compound	system	method	effective coordination number of Ga	mean bond length of Ga [Å]	effective coordination number of Si	mean bond length of Si [Å]	effective coordination number of Mg	mean bond length of Mg [Å]
Mg+Si co-substituted GaN in the zinc blende structure (cation site fractions: Mg 12.5%, Si 12.5%)	zero stress, one Ga36Mg6Si6N48 special quasirandom structure (SQS)	r2SCAN+rVV10	3.9	1.941	3.9	1.771	4.0	2.032